{"formula": "lanthanum copper phosphide LaCu₄P₃", "sg": "P4/nmm", "case": "after r2SCAN structural relaxation", "xc": "r²SCAN + Boltzmann transport with a constant mean free path", "remark": "this method missed its lab check", "n_H(295 K) from the magnitude of the mean Hall coefficient [×10²² cm⁻³]": 0.554, "Hall mobility per nm of mean free path at 295 K [cm²/Vs]": 3.45}
{"formula": "Rh3Bi2S2", "sg": "C2/m", "case": "r2SCAN structure, axes c < b < a", "xc": "PBEsol + Boltzmann transport with a constant mean free path", "remark": "the same calculation in r2SCAN missed its lab check; so anisotropic that a polycrystal's value can lie far from the mean", "n_H(295 K) from the magnitude of the mean Hall coefficient [×10²² cm⁻³]": 1.81, "Hall mobility per nm of mean free path at 295 K [cm²/Vs]": 1.03}
{"formula": "intermetallic BaAu₂Sn₂", "sg": "P4/nmm", "case": "after r2SCAN structural relaxation", "xc": "r²SCAN+SOC + Boltzmann transport with a constant mean free path", "remark": "the same calculation in r2SCAN missed its lab check; so anisotropic that a polycrystal's value can lie far from the mean", "n_H(295 K) from the magnitude of the mean Hall coefficient [×10²² cm⁻³]": 2.49, "Hall mobility per nm of mean free path at 295 K [cm²/Vs]": 1.50}
{"formula": "rhenium nitride Re₂N", "sg": "P6₃/mmc", "case": "after r2SCAN structural relaxation", "xc": "r²SCAN + Boltzmann transport with a constant mean free path", "remark": "this method missed its lab check", "n_H(295 K) from the magnitude of the mean Hall coefficient [×10²² cm⁻³]": 3.95, "Hall mobility per nm of mean free path at 295 K [cm²/Vs]": 1.44}
{"formula": "yttrium nickel arsenide Y₂Ni₁₂As₇", "sg": "P6̄", "case": "after r2SCAN structural relaxation", "xc": "PBEsol + Boltzmann transport with a constant mean free path", "remark": "the same calculation in r2SCAN missed its lab check; so anisotropic that a polycrystal's value can lie far from the mean", "n_H(295 K) from the magnitude of the mean Hall coefficient [×10²² cm⁻³]": 0.721, "Hall mobility per nm of mean free path at 295 K [cm²/Vs]": 3.11}
{"formula": "α-diniobium carbide", "sg": "Pnma", "case": "relaxed using the r2SCAN functional, b the shortest axis and a the longest", "xc": "HSE06 + Boltzmann transport with a constant mean free path", "remark": "the same calculation in r2SCAN missed its lab check", "n_H(295 K) from the magnitude of the mean Hall coefficient [×10²² cm⁻³]": 0.420, "Hall mobility per nm of mean free path at 295 K [cm²/Vs]": 3.80}
{"formula": "lanthanum indium carbide La₃InC", "sg": "Pm3̄m", "case": "after r2SCAN structural relaxation", "xc": "r²SCAN+SOC + Boltzmann transport with a constant mean free path", "remark": "the same calculation in r2SCAN missed its lab check", "n_H(295 K) from the magnitude of the mean Hall coefficient [×10²² cm⁻³]": 0.689, "Hall mobility per nm of mean free path at 295 K [cm²/Vs]": 2.16}
{"formula": "yttrium palladium silicide YPdSi", "sg": "Pmmn", "case": "at the r2SCAN equilibrium geometry, lattice constants ordered a < c < b", "xc": "HSE06 + Boltzmann transport with a constant mean free path", "remark": "the same calculation in r2SCAN missed its lab check; so anisotropic that a polycrystal's value can lie far from the mean", "n_H(295 K) from the magnitude of the mean Hall coefficient [×10²² cm⁻³]": 1.47, "Hall mobility per nm of mean free path at 295 K [cm²/Vs]": 1.64}
{"formula": "B2 ScPt", "sg": "Pm3̄m", "case": "after r2SCAN structural relaxation", "xc": "PBEsol + Boltzmann transport with a constant mean free path", "remark": "the same calculation in r2SCAN missed its lab check; the lattice has imaginary phonons at 295 K in one or more functionals", "n_H(295 K) from the magnitude of the mean Hall coefficient [×10²² cm⁻³]": 12.5, "Hall mobility per nm of mean free path at 295 K [cm²/Vs]": 0.682}
{"formula": "yttrium ruthenium phosphide YRu₂P₂", "sg": "I4/mmm", "case": "after r2SCAN structural relaxation", "xc": "PBEsol + Boltzmann transport with a constant mean free path", "remark": "the same calculation in r2SCAN missed its lab check", "n_H(295 K) from the magnitude of the mean Hall coefficient [×10²² cm⁻³]": 1.55, "Hall mobility per nm of mean free path at 295 K [cm²/Vs]": 2.55}
{"formula": "intermetallic HfRhSn", "sg": "P6̄2m", "case": "after r2SCAN structural relaxation", "xc": "HSE06 + Boltzmann transport with a constant mean free path", "remark": "the same calculation in r2SCAN missed its lab check; so anisotropic that a polycrystal's value can lie far from the mean; numerically unsure, as it hardly conducts in one direction", "n_H(295 K) from the magnitude of the mean Hall coefficient [×10²² cm⁻³]": 0.160}
{"formula": "calcium iridium silicide Ca₃Ir₄Si₄", "sg": "I4̄3m", "case": "after r2SCAN structural relaxation", "xc": "PBEsol + Boltzmann transport with a constant mean free path", "remark": "the same calculation in r2SCAN missed its lab check", "n_H(295 K) from the magnitude of the mean Hall coefficient [×10²² cm⁻³]": 3.28, "Hall mobility per nm of mean free path at 295 K [cm²/Vs]": 0.567}
{"formula": "yttrium platinum silicide YPt₂Si₂", "sg": "P4/nmm", "case": "after r2SCAN structural relaxation", "xc": "PBEsol + Boltzmann transport with a constant mean free path", "remark": "the same calculation in r2SCAN missed its lab check", "n_H(295 K) from the magnitude of the mean Hall coefficient [×10²² cm⁻³]": 7.59, "Hall mobility per nm of mean free path at 295 K [cm²/Vs]": 0.685}
{"formula": "hafnium diphosphide (HfP₂)", "sg": "Pnma", "case": "DFT-r2SCAN optimised structure, b_0 < a_0 < c_0", "xc": "PBEsol + Boltzmann transport with a constant mean free path", "remark": "the same calculation in r2SCAN missed its lab check; the mean Hall coefficient's sign depends on the scattering that is assumed; so anisotropic that a polycrystal's value can lie far from the mean", "n_H(295 K) from the magnitude of the mean Hall coefficient [×10²² cm⁻³]": 0.735, "Hall mobility per nm of mean free path at 295 K [cm²/Vs]": 1.38}
{"formula": "strontium ruthenium phosphide SrRu₂P₂", "sg": "I4/mmm", "case": "after r2SCAN structural relaxation", "xc": "r²SCAN + Boltzmann transport with a constant mean free path", "remark": "this method missed its lab check", "n_H(295 K) from the magnitude of the mean Hall coefficient [×10²² cm⁻³]": 3.49, "Hall mobility per nm of mean free path at 295 K [cm²/Vs]": 0.878}
{"formula": "TiAl3-type TaPd₃", "case": "after r2SCAN structural relaxation", "xc": "r²SCAN+SOC + Boltzmann transport with a constant mean free path", "remark": "the same calculation in r2SCAN missed its lab check", "n_H(295 K) from the magnitude of the mean Hall coefficient [×10²² cm⁻³]": 3.67, "Hall mobility per nm of mean free path at 295 K [cm²/Vs]": 1.11}
{"formula": "lanthanum rhodium silicide LaRh₃Si₂", "sg": "P6/mmm", "case": "after r2SCAN structural relaxation", "xc": "HSE06 + Boltzmann transport with a constant mean free path", "remark": "the same calculation in r2SCAN missed its lab check; so anisotropic that a polycrystal's value can lie far from the mean", "n_H(295 K) from the magnitude of the mean Hall coefficient [×10²² cm⁻³]": 1.23, "Hall mobility per nm of mean free path at 295 K [cm²/Vs]": 2.67}
{"formula": "Nb3Al2C", "sg": "P4132", "case": "r2SCAN structure", "xc": "PBEsol + Boltzmann transport with a constant mean free path", "remark": "the same calculation in r2SCAN missed its lab check", "n_H(295 K) from the magnitude of the mean Hall coefficient [×10²² cm⁻³]": 0.435, "Hall mobility per nm of mean free path at 295 K [cm²/Vs]": 3.93}
{"formula": "L12 Pt₃Ga", "case": "after r2SCAN structural relaxation", "xc": "r²SCAN + Boltzmann transport with a constant mean free path", "remark": "this method missed its lab check; the lattice has imaginary phonons at 295 K in one or more functionals", "n_H(295 K) from the magnitude of the mean Hall coefficient [×10²² cm⁻³]": 2.79, "Hall mobility per nm of mean free path at 295 K [cm²/Vs]": 2.00}
{"formula": "body-centered cubic potassium", "case": "after r2SCAN structural relaxation", "xc": "LAK + Boltzmann transport with a constant mean free path", "remark": "the same calculation in r2SCAN missed its lab check", "n_H(295 K) from the magnitude of the mean Hall coefficient [×10²² cm⁻³]": 1.31, "Hall mobility per nm of mean free path at 295 K [cm²/Vs]": 2.09}
{"formula": "Lu5Pb3", "sg": "P63/mcm", "case": "r2SCAN structure", "xc": "r²SCAN+SOC + Boltzmann transport with a constant mean free path", "remark": "the same calculation in r2SCAN missed its lab check", "n_H(295 K) from the magnitude of the mean Hall coefficient [×10²² cm⁻³]": 0.563, "Hall mobility per nm of mean free path at 295 K [cm²/Vs]": 2.47}
{"formula": "AlB2-type ZrB2", "sg": "P6/mmm", "case": "r2SCAN structure", "xc": "LAK + Boltzmann transport with a constant mean free path", "remark": "the same calculation in r2SCAN missed its lab check", "n_H(295 K) from the magnitude of the mean Hall coefficient [×10²² cm⁻³]": 0.393, "Hall mobility per nm of mean free path at 295 K [cm²/Vs]": 7.08}
{"formula": "intermetallic CaCu₂Sn₂", "sg": "C2/m", "case": "relaxed using the r2SCAN functional, b the shortest axis and a the longest", "xc": "LAK + Boltzmann transport with a constant mean free path", "remark": "the same calculation in r2SCAN missed its lab check", "n_H(295 K) from the magnitude of the mean Hall coefficient [×10²² cm⁻³]": 2.70, "Hall mobility per nm of mean free path at 295 K [cm²/Vs]": 1.56}
{"formula": "intermetallic SrPd₂Bi₂", "sg": "P4/nmm", "case": "after r2SCAN structural relaxation", "xc": "PBEsol + Boltzmann transport with a constant mean free path", "remark": "the same calculation in r2SCAN missed its lab check; without dispersion, so weakly bound layers or chains may lie too far apart; so anisotropic that a polycrystal's value can lie far from the mean", "n_H(295 K) from the magnitude of the mean Hall coefficient [×10²² cm⁻³]": 2.10, "Hall mobility per nm of mean free path at 295 K [cm²/Vs]": 1.55}
{"formula": "CoSn-type RhPb", "case": "after r2SCAN structural relaxation", "xc": "r²SCAN+SOC + Boltzmann transport with a constant mean free path", "remark": "the same calculation in r2SCAN missed its lab check; so anisotropic that a polycrystal's value can lie far from the mean", "n_H(295 K) from the magnitude of the mean Hall coefficient [×10²² cm⁻³]": 0.706}
{"formula": "Nb5Si3", "sg": "I4/mcm", "case": "r2SCAN structure", "xc": "LAK + Boltzmann transport with a constant mean free path", "remark": "the same calculation in r2SCAN missed its lab check", "n_H(295 K) from the magnitude of the mean Hall coefficient [×10²² cm⁻³]": 1.22, "Hall mobility per nm of mean free path at 295 K [cm²/Vs]": 2.88}
{"formula": "Y3Os8B6", "sg": "Fmmm", "case": "r2SCAN structure, axes a < b < c", "xc": "LAK + Boltzmann transport with a constant mean free path", "remark": "the same calculation in r2SCAN missed its lab check", "n_H(295 K) from the magnitude of the mean Hall coefficient [×10²² cm⁻³]": 2.37, "Hall mobility per nm of mean free path at 295 K [cm²/Vs]": 1.62}
{"formula": "molybdenum cobalt boride MoCo₂B₄", "sg": "Immm", "case": "relaxed using the r2SCAN functional, a the shortest axis and c the longest", "xc": "HSE06 + Boltzmann transport with a constant mean free path", "remark": "the same calculation in r2SCAN missed its lab check", "n_H(295 K) from the magnitude of the mean Hall coefficient [×10²² cm⁻³]": 4.12, "Hall mobility per nm of mean free path at 295 K [cm²/Vs]": 1.03}
{"formula": "sodium palladium oxide NaPd₃O₄", "sg": "Pm3̄n", "case": "after r2SCAN structural relaxation", "xc": "r²SCAN+SOC + Boltzmann transport with a constant mean free path", "remark": "the same calculation in r2SCAN missed its lab check", "n_H(295 K) from the magnitude of the mean Hall coefficient [×10²² cm⁻³]": 9.02, "Hall mobility per nm of mean free path at 295 K [cm²/Vs]": 0.319}
{"formula": "delta-AuSn", "sg": "P63/mmc", "case": "r2SCAN structure", "xc": "LAK + Boltzmann transport with a constant mean free path", "remark": "the same calculation in r2SCAN missed its lab check", "n_H(295 K) from the magnitude of the mean Hall coefficient [×10²² cm⁻³]": 4.00, "Hall mobility per nm of mean free path at 295 K [cm²/Vs]": 1.40}
{"formula": "intermetallic Al₅W", "sg": "P6₃22", "case": "after r2SCAN structural relaxation", "xc": "PBEsol + Boltzmann transport with a constant mean free path", "remark": "the same calculation in r2SCAN missed its lab check", "n_H(295 K) from the magnitude of the mean Hall coefficient [×10²² cm⁻³]": 1.68, "Hall mobility per nm of mean free path at 295 K [cm²/Vs]": 1.50}
{"formula": "scandium ruthenium silicide ScRuSi", "sg": "Pnma", "case": "DFT-r2SCAN optimised structure, b_0 < a_0 < c_0", "xc": "r²SCAN+SOC + Boltzmann transport with a constant mean free path", "remark": "the same calculation in r2SCAN missed its lab check; so anisotropic that a polycrystal's value can lie far from the mean", "n_H(295 K) from the magnitude of the mean Hall coefficient [×10²² cm⁻³]": 1.53, "Hall mobility per nm of mean free path at 295 K [cm²/Vs]": 2.91}